Calculated properties

| compound | space group | system | theory | remark | specific surface energy [J m⁻²] |
|---|---|---|---|---|---|
| CdSb2 | No. 33 | (100) face, 22.7 Å film | PET-OMAD-S (machine-learned potential) | - | 0.2 |
| α-quartz germanium oxide | No. 154 | (0001) face, 5.7 Å film | r2SCAN | doubtful: it includes the strain energy of another functional's geometry | 1.9 |
| SrAg2Hg | No. 63 | (001) face, 3.8 Å film | r2SCAN | doubtful: it includes the strain energy of another functional's geometry | 0.8 |
| ordered W0.5Mo0.5Si2 | No. 12 | (110) face, 8.9 Å film | RPBE | - | 2.1 |
| TiTaC2 | No. 166 | (11-20) face, 7.7 Å film | r2SCAN+SOC | doubtful: it includes the strain energy of another functional's geometry | 3.7 |
| hafnium mononitride (HfN) | No. 194 | (10-10) face, 5.4 Å film | WC | doubtful: it includes the strain energy of another functional's geometry | 2.3 |
| MoAg | No. 11 | (010) face, 12.3 Å film | PBEsol | - | 2.1 |
| ordered PbS0.6Te0.4 | No. 166 | (11-20) face, 8.6 Å film | PET-MAD-S 1.6 (machine-learned potential) | - | 0.2 |